Simulation summary

Task: estimate the ωB97M-V/SMD//B3LYP-D4 result for the wet chemical oxidation of the Ga-Sb bond in GaSb (cluster model Ga(OH)₂(H₂O)-SbH₂) by aqueous Br₂ (3 further explicit waters, etchant at 1 mol/L, multistep oxidation) (remark: this method missed its lab check; includes the metal's uptake of water; the metal may hold too few waters).
Answer: electronic energy of the first intermediate relative to the separated reactants (with the bond whole and no new group other than water on the metal after the oxidant has split) -251.2 kJ/mol, electronic energy of the second intermediate relative to the separated reactants (with the bond whole and no new group other than water on the metal after the oxidant has split) -279.3 kJ/mol, electronic energy of the third transition state relative to the separated reactants (Ga-Sb breaks) -283.1 kJ/mol and electronic energy of the product complex relative to the separated reactants -348.3 kJ/mol